compound	case	theory	remark	result
H-covered diamond(111)	reaction H* + H* → H2(g) (recombinative desorption) at two neighbouring top atoms (C-H and C-H), 0.88 nm² surface cell	r2SCAN+rVV10	this method missed its lab check on barriers; a spin crossing wasn't calculated	activation energy 4.20 eV; overall barrier for reaction and desorption, taken as the largest uphill energy difference from any earlier to any later state 4.20 eV
amorphous SiO<sub>2</sub> with 4.1 Si-CH<sub>3</sub> groups/nm²	reaction MoOCl4 → MoOCl3* + Cl* (opening one of the surface's Si-O bonds), 1.45 nm² surface unit cell	optB88-vdW//r2SCAN+rVV10	r2SCAN+rVV10 missed its lab check on barriers; a higher saddle may lie on the way; may include the release of crowding strain; one patch of a glass that a learned potential made; the slab may have a lower form	reaction barrier from the adsorbed state 1.42 eV; TS energy relative to separated reactants 0.59 eV
Ge(110) surface with each topmost Ge atom bonded to one H atom	etch step (*Ge)(*GeH)GeF2 + HCl(g) → (*Ge)GeClF2 + *GeH2 (HCl breaking the Ge-Ge chain bond; once the site has reacted with 1 HF), 1.36 nm² supercell	HSE06-D3(BJ)//r2SCAN+rVV10	r2SCAN+rVV10 missed its lab check on barriers	activation energy E<sub>a</sub> with respect to the adsorbed reactant state 1.71 eV; barrier height relative to the separated reactants 1.41 eV; reverse activation barrier 1.02 eV
H-covered Si(110)	reaction SiH4(g) + H* → SiH3* + H2(g) (exchange with a surface group; the molecule's Si atom gives one of its own H atoms to the leaving group, and takes the surface's) at a surface Si atom, surface cell area 1.25 nm²	rev-vdW-DF2//r2SCAN+rVV10	not checked against measurements	energy barrier measured from the adsorbed state 2.23 eV; transition state energy with respect to the isolated reactants 2.08 eV; ΔE‡_rev (adsorbed products) 2.21 eV; energetic span of the reaction path, desorption included (largest rise from any state to a later one) 2.23 eV